Calculated properties

rev-vdW-DF2 predicts that Mo(NH₂)I₃* → Mo(NH)I₃* + H* on the Mo/N-terminated β-Mo₂N(001) surface (remark: the program warned about an electronic state) has a N-H separation at the saddle point for the dissociating bond of 1.46 Å, a magnitude of the TS imaginary frequency with the slab atoms held fixed of 1330 cm^-1, a q_ads(TS), net Bader charge of -1.11 e and a ΔZPE‡ (forward) of -0.24 eV. rev-vdW-DF2 gives the step in which adsorbed NH₃ and adsorbed O react to give adsorbed NH₂ and adsorbed OH on Ru(101̄5) a N-H separation at the saddle point for the dissociating bond of 1.45 Å, a forming H-O bond distance at the TS of 1.12 Å, a magnitude of the TS imaginary frequency with the slab atoms held fixed of 604 cm^-1, a q_ads(TS), net Bader charge of -0.72 e and a ΔZPE‡ (forward) of -0.15 eV.